Calculated properties

compound & space group & system & method & remark & result \\
\hline
CsCl-type NiAl bicrystal with Mg-for-Al substitution at its Σ5 (310)[001] symmetric tilt boundary & - & solute coverage 3.86 atoms/nm² & PBEsol + Landauer transport & the same calculation in r2SCAN missed its lab check on pure metals' clean boundaries; may not be converged & solute-induced increase in specific grain boundary resistance 0.023 fΩ m²; specific resistance (resistance × area) 0.579 fΩ m²; mean electron reflection probability 36.8 %; Landauer conductance per unit area 0.6359 ×10¹⁵ S/m² \\
amorphous In-Ga-O with In:Ga = 3:1 & - & O atom (bonded to 1 In and 2 Ga; 2.96 Å from the defect) at interstitial H (charge -1; as H on metal; nearest metals In at 1.8 Å, In at 1.9 Å, Ga at 3.1 Å, In at 3.2 Å and In at 3.4 Å) & HSE06 on r²SCAN geometries & such values missed their lab check; a learned potential made the glass; usually not the lowest form at this charge; includes a lasting rearrangement of the glass & oxygen-17 quadrupolar coupling C_Q 6.12 MHz \\
polar orthorhombic (Pca21) Hf$_{0.5}$Zr$_{0.5}$O$_{2}$ with Zn on 6.25% of the cation sites and compensating vacancies on 3.12% of the O sites & - & zero external stress, random alloy modelled by one Hf$_{15}$Zr$_{15}$Zn$_{2}$O$_{62}$ SQS & hybrid DFT (HSE06) & not checked against measurements & average high-frequency dielectric constant ε$_{∞}$ 4.46 \\
amorphous In-Ga-Zn oxide (In:Ga:Zn = 2:2:1) & - & O atom (bonded to 1 In, 1 Ga and 2 Zn at 1.85 to 2.21 Å), defect-free, quenched sample 3 & HSE06 on r²SCAN geometries & such values missed their lab check; a learned potential made the glass & oxygen-17 quadrupolar coupling C_Q -2.11 MHz \\
(101)-oriented alpha-cristobalite SiO$_{2}$ with a silanol number of 4.9 OH/nm2 (all single silanols) & - & reaction O-SiH2(NHtBu)* + H → O-SiH(NHtBu)* + H2 (hydrogen abstraction by a radical; following O-H* + SiH2(NHtBu)2 → O-SiH2(NHtBu)* + tBuNH2; the grafted Si is bonded to one O of the surface), in-plane supercell area of 1.63 nm² & HSE06-D3(BJ)//r²SCAN+rVV10 with a CCSD(T) cluster correction & not checked against measurements & reaction energy after byproduct desorption, relative to the separated reactants -0.49 eV; ΔE$_{rxn}$ from separated reactants to products still adsorbed on the surface -0.55 eV; energy of desorption of the volatile reaction product 0.06 eV \\
amorphous InGaZnO4 (cooled at 3 K/ps) & - & O atom (neighbours Zn at 2.14 Å (which has 4 O), In at 2.28 Å (6 O), In at 2.30 Å (6 O), In at 2.33 Å (6 O), In at 2.42 Å (6 O)), defect-free, quenched sample 4 & LAK ΔSCF on r²SCAN geometries & not checked against measurements; a learned potential made the glass & oxygen 1s core-level binding energy minus its mean value in the film without defects -0.37 eV \\
monoclinic HZO & #7 & $\mathrm{v_{Zr}}$–$\mathrm{v_{O}}$, polar orthorhombic phase, Hf and Zr in alternate (001) planes, charge -3, spin 1/2, on the O site with 1 Hf and 2 Zr at a mean 2.11 Å, about C1 symmetry, nucleus: Zr with 6 O at 2.00 to 2.28 Å, with the most spin & DD-PBE0 on HSE06 geometries & the isotropic part lacks core polarization & Zr-91 spin-dipolar hyperfine constant A$_{dip}$ (A∥ = A$_{iso}$ + 2A_dip) -14.5 MHz \\
the reaction POF3* → PF3* + O* on Mo(110) & - & - & rev-vdW-DF2 & not checked against measurements & energy change of the surface reaction, each species adsorbed on its own -1.27 eV \\
bare TiN(100) & - & reaction HBpin → C6H12BO2* + H* (by C-H scission, with the H going to the surface's N; HBpin = pinacolborane), 1.16 nm² cell, gas at 10 Pa & transition-state theory on rev-vdW-DF2//r²SCAN+rVV10 & this method missed its lab check on sticking probabilities; the product can fall back, so it assumes a further step that takes 1 s; with estimated vibrations & log10 of the net rate per site in s⁻¹ at 150 °C, ignoring competing reactions -13.6; log10 of the net rate per site in s⁻¹ at 250 °C, ignoring competing reactions -11.6; log10 of the net rate per site in s⁻¹ at 350 °C, ignoring competing reactions -11.8; log10 of the net rate per site in s⁻¹ at 450 °C, ignoring competing reactions -11.9 \\
OH-terminated amorphous HfO$_{2}$ (6.7 OH nm⁻²) & - & reaction O-H* + HfCl4 → O-HfCl3* + HCl at a full inhibitor layer of iodoethane (bound by EtI → C2H5* + I*; 1.7 per nm²), A = 1.19 nm² per cell & HSE06-D3(BJ)//r²SCAN+rVV10 & not checked against measurements; one patch of a glass that a learned potential made & TS energy relative to separated reactants -0.63 eV; activation energy from the adsorbed state 1.28 eV; inhibitor-induced shift in transition-state energy (inhibited minus uninhibited surface, each at its best site) 1.14 eV; ΔE$_{rxn}$ (separated reactants → adsorbed products) -0.83 eV; net reaction energy with reactants and products at infinite separation -0.72 eV \\
amorphous In-Ga-Zn oxide (In:Ga:Zn = 1:3:6) & - & Zn atom (bonded to 6 O; to 4 O without the defect; 2.48 Å from the defect) at interstitial H (charge +1; as a hydroxyl; nearest metals Ga at 2.3 Å, Zn at 2.5 Å, In at 2.6 Å, In at 2.9 Å and Ga at 2.9 Å) & LAK on r²SCAN geometries & such values missed their lab check; a learned potential made the glass & nuclear quadrupole coupling constant C_Q of ⁶⁷Zn -27.6 MHz \\
gas-phase dissociation Ir(acac)(C2H4)⁺ → Ir(acac)⁺ + C2H4 & - & acac: acetylacetonato & ωB97M-V//ωB97X-D3(BJ) & not checked against measurements & reaction energy for dissociation at 0 K 2.42 eV \\
an O vacancy with added H near the interface of HfO2/SiO2 on Si0.75Ge0.25(001) strained to Si & - & 0.1 Å into the amorphous SiO2 from interface 1, the upper (001) face of Si0.75Ge0.25 against SiO2 & HISS & one site in one model; not checked against measurements & ΔE(passivation) with H$_{2}$ molecules as the source or sink of atoms, for ε$_{F}$ at midgap in Si$_{0.75}$Ge$_{0.25}$ (negative values exothermic) 0.70 eV \\
m-ZrO$_{2}$ (001) slab in vacuum (P21/c, 6 cation layers) & - & surface oxygen replaced by chlorine (2 Cl per O), 1 O exchanged per side per 27 Å² & r²SCAN on r²SCAN+rVV10 geometries & not checked against measurements & surface energy σ (mean of both faces, relative to the crystal and free HCl and H2O at 0 K) 0.64 J/m^2; total energy referenced to the monoclinic (P21/c) bulk crystal and isolated HCl and H$_{2}$O at T = 0 K 178.4 meV per cation; ΔE per O → 2 Cl exchange vs. the bare slab (HCl in, H$_{2}$O out, negative if favorable) -1.577 eV; absolute difference in E$_{vac}$ between the top and bottom surfaces 0.00 eV \\
fluorine adatom on fluorine-precovered iridium (111) (13.6 × 10¹⁴ preadsorbed atoms/cm²) & - & in-plane cell area 1.03 nm² & rev-vdW-DF2 & this method missed its lab check on clean surfaces & adsorption energy ΔE$_{ads}$ (exothermic negative) -3.57 eV; weakening of adsorption relative to the clean surface (positive if weaker) 0.07 eV \\
Si3≡C• dangling bond near the SiO$_{2}$/4H-SiC polar-face interfaces, model 3 & - & 1.0 Å into the 4H-SiC from interface 2, the C face, (000-1), of 4H-SiC against SiO2, Fermi level at the VBM of 4H-SiC, against H2 molecules & HISS & one site in one model; not checked against measurements & E$_{f}$ from the H-passivated site, q = +1 2.34 eV; E$_{f}$ from the H-passivated site, q = 0 2.26 eV; E$_{f}$ from the H-passivated site, q = -1 4.58 eV \\
gaseous HfCl2I⁻ & - & singlet, anion of: dichloroiodohafnium & ωB97X-D3(BJ) & - & distance from the hafnium centre to a ligand chlorine atom 2.376 Å; Hf–I separation 2.727 Å; θ_Cl-Hf-Cl 116 degrees; smallest ∠(Cl–Hf–I) 121 degrees; maximum Cl-Hf-I angle 123 degrees \\
NHN* → N$_{2}$* + H* on Ru(0001) & - & - & optB88-vdW//rev-vdW-DF2 & the same calculation in rev-vdW-DF2 missed its lab check & forward activation barrier from the adsorbed reactant 0.93 eV \\
L10 PtZn & #123 & - & RPBE//rev-vdW-DF2 & not checked against measurements & heat of formation at 298 K from harmonic phonons -0.552 eV/atom \\
interstitial H near the a-HfO$_{2}$/a-InGa$_{3}$Zn$_{2}$O$_{8}$ interface & - & d = 6.0 Å from interface 2 into a-HfO$_{2}$, bonding: 1 O (q = +1), 2 Hf (q = -1) & HISS & one site in one model; one charge is only metastable; not converged with the cell's size; the same calculation in HSE06 missed its lab check & ε(+1/0) − E$_{VBM}$, a-InGa$_{3}$Zn$_{2}$O$_{8}$ 6.32 eV; ε(+1/-1) − E$_{VBM}$, a-InGa$_{3}$Zn$_{2}$O$_{8}$ 4.26 eV \\
bare Si(001)-2×1 surface with one C atom occupying the closest equivalent top-layer position that has no bond to the site & - & reaction BH3(g) → BH2* + H* (dissociative adsorption) at the two atoms of one dimer (bare Si and bare Si), A = 2.36 nm² per surface cell & r²SCAN+rVV10 & - & d(B–Si) at the TS (bond formed) 1.97 Å; d(H–Si) at the TS (bond formed) 1.53 Å; d(B–H) at the TS (bond cleaved) 1.91 Å; lower bound on ν$_{imag}$ at the transition state 290 cm-1 \\
Si(100)-(2×1) with one OH and one H on each dimer, all OH on the same side of the dimer row & - & etch step (*Si)2(*SiH)Si(OH) + HF(g) + HF(g) → (*Si)2SiF(OH) + *SiH2 + HF(g) (HF breaking the Si-Si dimer bond, with a second HF as the proton's relay), surface area of 1.18 nm² per cell & r²SCAN+rVV10 & - & product-state length of the new Si-F bond 1.61 Å; product-state length of the new Si-H bond 1.48 Å \\
Si0.5Ge0.5(100), with OH on each dimer's Si and H on its Ge, on alternate sides of the row & - & reaction O-H* + SiMe3(NMe2) → O-SiMe3* + HNMe2 (SiMe3(NMe2) = (dimethylamino)trimethylsilane), A = 1.22 nm² per cell & rev-vdW-DF2//r²SCAN+rVV10 & not checked against measurements; one random arrangement of the alloy & ΔE$_{rxn}$ (separated reactants → adsorbed products) -1.25 eV; net reaction energy with reactants and products at infinite separation -0.94 eV; ΔE$_{des}$ (gaseous product) 0.30 eV \\
the reaction SiF2I* → SiFI* + F* on Co/Si-terminated CoSi(100) & - & - & harmonic transition-state theory on RPBE//rev-vdW-DF2 & no saddle was found on the path & log10(k$_{1}$/s⁻¹), forward step, T = 200 °C 6.3; log10(k$_{1}$/s⁻¹), forward step, T = 300 °C 7.6; log10(k$_{1}$/s⁻¹), forward step, T = 400 °C 8.5; log10(k$_{rev}$/s⁻¹) at 300 °C, per site at unit coverages 12.2 \\